DFT results

Compound	Symmetry	Case	Method	Remark	Result
VW8Mo4	R-3m	(0001) surface, 11.7 Å film	HSE06	-	theoretical energy gap 0.00 eV
high-pressure clinoenstatite (MgSiO3)	C2/c	Ga substituting for Mg (site 1 of 2), 1 in 12	r²SCAN+D3(BJ)-ATM	-	total magnetic moment per cell 1 Bohr magnetons; maximum atom-resolved spin moment 0.270 Bohr magnetons
YNi4GaAl2	R-3m	-	LDA	-	mean density of states in a window of roughly ±0.2 eV centred on EF 0.436 states/eV per atom
strontium ruthenium hydride Sr2RuH6	Fm-3m, #225	(111)-oriented surface, thickness t = 13.0 Å	rVV10	-	valence band maximum below the vacuum level 3.42 eV
intermetallic Cu3ZnAl2	Imma, #74	Zn_Cu^0 defect (14-fold site), supercell of 24 atoms	LDA	-	mean density of states in a window of roughly ±0.4 eV centred on EF 0.213 states/eV per atom
HfIrSb	P-42m	-	PBEsol	-	ΔHf -0.64 eV atom⁻¹
SrNbIr	P4/nmm	-	PBEsol	-	mean density of states in a window of roughly ±0.4 eV centred on EF 0.806 states/eV per atom
GeSi4C4Sn	Cm, #8	Bi_Ge defect, substituted fraction x = 1/5	PET-MAD-S 1.6 (machine-learned potential)	-	energy of substitution 2.01 eV
intermetallic Sc2FePd	P4/mmm, #123	-	WC	-	mean density of states in a window of roughly ±0.4 eV centred on EF 0.537 states/eV per atom
magnesium zinc sulfide Mg2Zn3S5	Imm2, #44	S_i^0 defect, 30-atom supercell, elemental reference states	r²SCAN+D3(BJ)	doubtful: it includes the strain energy of another functional's geometry	E_f 1.47 eV
intermetallic Ta2CrRu	Fm-3m, #225	Ru_Ta^0 defect, supercell of 32 atoms	LAK	-	mean density of states in a window of roughly ±0.4 eV centred on EF 0.432 states/eV per atom
D019 Ti3Al	-	Fe_Ti defect, substituted fraction x = 1/18	r2SCAN	-	a-axis length 5.733 Å; unit-cell parameter c 4.609 Å; average distance from the dopant site to its 12 nearest neighbors 2.824 Å; relative variation of the volume per atom -1.193 %
lanthanum thallium bismuth selenide LaTl2BiSe4	P2/m, #10	Se_Bi^0 defect, 32-atom supercell, elemental reference states	PBEsol	-	E_f 2.24 eV
intermetallic SrTl	-	(110) thin film, slab thickness of about 8 Å	LDA	-	WF 3.46 eV
Ta5Si3N	P63/mcm, #193	V_Ta^0 defect (8-fold site), supercell of 36 atoms	GAM	-	mean density of states in a window of roughly ±0.4 eV centred on EF 0.394 states/eV per atom
tantalum ruthenium nitride Ta2RuN3	P-62m, #189	(10-10)-oriented surface, thickness t = 4.4 Å	r²SCAN+SOC	-	mean density of states in a window of roughly ±0.2 eV centred on EF 0.960 states/eV per atom
magnesium mercury zinc telluride Mg2Hg3Zn2Te7	Cm, #8	-	HSE06	-	theoretical widest band gap in the vicinity of the Fermi level 1.289 eV; theoretical ε(lowest unoccupied) − ε(highest occupied) 1.289 eV
intermetallic PuAl2	Fd-3m, #227	Al_Pu^0 defect, Pu-rich limit, 24-atom supercell	MACE-MPA-0 (machine-learned potential)	-	E_f 1.94 eV
HfZrCS	R3m	neutral Zr-on-Hf antisite, 28-atom cell, from the pure elements	r²SCAN+SOC	doubtful: it includes the strain energy of another functional's geometry	E_f -0.07 eV
intermetallic Pd5Ag4Zn	P4/mmm, #123	V_Ag^0 defect (site 2 of 2), supercell of 40 atoms	r2SCAN	-	average outward breathing displacement of the defect's nearest neighbours -0.039 Å; greatest distance moved by any host atom 0.079 Å
Zn3S2Te	Cc, #9	-	r2SCAN	-	a-axis length 6.890 Å; b-axis length 11.94 Å; unit-cell parameter c 6.881 Å
gold silicide Au4Si	-	(110) thin film, approx. thickness 8 Å, Ag instead of the outermost Au	r2SCAN	-	valence band maximum below the vacuum level 3.83 eV
cesium gold oxide Cs3AuO	P63/mmc, #194	(10-10)-oriented surface, thickness t = 20.1 Å	HSE06	-	theoretical smallest direct gap 2.394 eV
calcium lanthanum nitride Ca5LaN4	C2/m, #12	(010)-oriented surface, thickness t = 7.2 Å	vdW-DF3-opt1	-	WF 2.45 eV
vanadium germanide VGe	P213, #198	(001)-oriented surface, thickness t = 9.6 Å	rMS-RPBEl	-	mean density of states in a window of roughly ±0.2 eV centred on EF 0.546 states/eV per atom
cadmium mercury zinc sulfide Cd3Hg2ZnS6	P3m1, #156	V_Hg^0 defect (site 2 of 2), 48-atom supercell, elemental reference states	AM05	doubtful: it includes the strain energy of another functional's geometry	E_f 2.43 eV
SnPtS3Se	Cm, #8	atomically thin sheet, 3 monolayers	LDA	doubtful	valence band maximum below the vacuum level 6.36 eV
intermetallic Ba6Pt2Au	P-31m, #162	-	PET-MAD-S 1.6 (machine-learned potential)	-	volume 45.7 Å^3/atom
AgIBr2	C2/m, #12	-	LDA (VWN)	-	theoretical smallest direct gap 0.206 eV
titanium vanadium carbide Ti2V3C4	C2/m, #12	Cr_V defect (5-fold site), substituted fraction x = 1/9	r2SCAN	-	a-axis length 9.780 Å; b-axis length 2.953 Å; unit-cell parameter c 7.251 Å; average distance from the dopant site to its 5 nearest neighbors 2.038 Å; relative variation of the volume per atom -0.496 %
hafnium tantalum nitride HfTa2N	P4/nmm, #129	(100)-oriented surface, thickness t = 9.8 Å	HSE06	-	WF 3.58 eV
iron titanium oxide Fe2TiO5	C2/c, #15	vanadium atom occupying a Ti lattice site, substituted fraction x = 1/4	r²SCAN+rVV10	-	total magnetic moment per cell 1 Bohr magnetons; maximum atom-resolved spin moment 3.835 Bohr magnetons